First-principles data

Compound; Case; Method; Remark; NQCC C_Q for ²H [MHz]; Asymmetry parameter of the nuclear quadrupole interaction
amorphous InGaZnO4 of low density (5.53 g/cm³); "H atom (neighbours In at 1.91 Å (which has 5 O), In at 2.00 Å (4 O), In at 2.32 Å (4 O); nearest O at 2.38 and 2.46 Å) at an O vacancy holding two H (charge +2; as one H on metal and a hydroxyl; the missing O was bonded to 4 In; nearest metals In at 2.3 Å, In at 2.3 Å, In at 2.3 Å, In at 2.6 Å and Ga at 3.6 Å)"; r²SCAN; "such values missed their lab check, which had only other elements; a learned potential made the glass"; 0.030; 0.56